Task: estimate the RPBE result for S(ads) on bare W(110), atomic adsorption (surface coverage 0.88 /nm²).
Answer: d_min(S_ads-W_surf) 2.42 angstrom